Simulation summary

1. tetragonal Pt2CuAl (space group P4/mmm), Ge dopant on a Pt site, substitution level 1/16: BEEF-vdW (remark: doubtful: it includes the strain energy of another functional's geometry) substitution energy 1.94 eV
2. rhombohedral Te4O9 (space group R-3), I dopant on a Te site (6-fold site), substitution level 1/8: HSE06+D3(BJ) (remark: doubtful: it includes the strain energy of another functional's geometry) substitution energy 3.73 eV
3. cubic Co2AlSi (space group Fm-3m), Ga dopant on a Si site, substitution level 1/8: SevenNet-0 (machine-learned potential) substitution energy 0.45 eV
4. β1-Cu3Al (space group Fm-3m), Ru substituting for Al, 1 in 8: MS-B86bl (remark: doubtful: it includes the strain energy of another functional's geometry) substitution energy 2.09 eV
5. tetragonal InGa2AlSb4 (space group P-42m), Ni dopant on a Ga site, substitution level 1/8: HSE06 (remark: doubtful: it includes the strain energy of another functional's geometry) substitution energy 1.77 eV
6. In3Al5P6As2 (space group Pm), Hg substituting for In (site 2 of 3), 1 in 6: PBEsol substitution energy 1.38 eV
7. purple plague (AuAl2) (space group Fm-3m), Cu substituting for Al, 1 in 32: LDA (remark: doubtful: it includes the strain energy of another functional's geometry) substitution energy 1.11 eV
8. tetragonal ordered Hg0.5Zn0.5Se (space group P-4m2), Al dopant on a Zn site, substitution level 1/8: BEEF-vdW substitution energy -0.04 eV
9. orthorhombic In2MnTeO8 (space group Cmmm), Cd dopant on an In site, substitution level 1/4: PBEsol substitution energy 2.38 eV
10. monoclinic ordered Sn0.125Ge0.4375Si0.4375 (space group Pm), Sb dopant on a Sn site (next to 3 Ge and 1 Si), substitution level 1/4: PET-OMAD-S (machine-learned potential) substitution energy 0.38 eV
11. CrIr3 (space group Pm-3m), Ge substituting for Cr, 1 in 8: PBEsol substitution energy 0.71 eV
12. rhombohedral Mg2Zn5S6Se (space group R3m), In dopant on a Zn site (site 5 of 5), substitution level 1/15: r2SCAN+D3(BJ) (remark: doubtful: it includes the strain energy of another functional's geometry) substitution energy 1.80 eV